Calculated properties

According to rev-vdW-DF2, TaPtTe<sub>4</sub> in C2/m, monoclinic has a volume of 28.5 Å^3/atom.
At the MACE-MPA-0+D3(BJ) (machine-learned potential) level, Zn4SSe3 in Cc shows a volume of 22.0 Å^3/atom.